Calculated properties

r²SCAN run on W₂RbO₆ (No. 227) finished: formation energy = -2.31 eV per atom
r²SCAN run on ZrCuKS₃ (No. 63) finished: formation energy = -1.49 eV per atom
r²SCAN run on Fe₄YGe₂ (No. 58) finished: formation energy = -0.30 eV per atom
r2SCAN+rVV10 run on LuAl3Se6 (C2/m) finished: formation energy = -1.23 eV per atom
r2SCAN+U run on PdCrF6 (P-1) finished: formation energy = -2.23 eV per atom
rev-vdW-DF2 run on AuTi₂H₂ (No. 139) finished: formation energy = -0.46 eV per atom
r²SCAN run on CrCs₃O₄F (No. 140) finished: formation energy = -2.33 eV per atom
r2SCAN+rVV10 run on AuSbTe (No. 12) finished: formation energy = -0.10 eV per atom
r²SCAN run on UCoB4 (Pbam), no spin finished: formation energy = -0.46 eV per atom
r²SCAN run on AuPd₆Tb (No. 225) finished: formation energy = -0.49 eV per atom
r²SCAN run on Be₆CuMn₂ (No. 164), no spin finished: formation energy = -0.04 eV per atom
r²SCAN run on HfRb₂CsF₇ (No. 127) finished: formation energy = -3.54 eV per atom
r²SCAN run on potassium hexafluorostannate(IV) (No. 164) finished: formation energy = -2.99 eV per atom
r²SCAN run on ZnPtCa₂ (No. 38) finished: formation energy = -0.70 eV per atom
r²SCAN run on BaBe4O5 (Cmm2) finished: formation energy = -2.87 eV per atom
r²SCAN run on Mg2Al2Si2O9 (P-3c1) finished: formation energy = -2.98 eV per atom
r²SCAN run on PtLu₂ (No. 62) finished: formation energy = -1.05 eV per atom
vdW-DF3-opt2 run on AcOBr (P4/nmm) finished: formation energy = -3.15 eV per atom
r²SCAN run on Rh₃LaGe₂ (No. 191) finished: formation energy = -0.89 eV per atom
r²SCAN run on lithium beryllium phosphate (No. 7) finished: formation energy = -2.69 eV per atom
GGA-PBE run on FeCu₃S₄ (No. 156) finished: formation energy = -0.24 eV per atom
r²SCAN run on CuInCl4 (P-42c) finished: formation energy = -1.07 eV per atom
r2SCAN+rVV10 run on Cs2AgGaBr6 (P21/m) finished: formation energy = -1.29 eV per atom
r²SCAN run on Sc₄N₂S₃ (No. 12) finished: formation energy = -2.15 eV per atom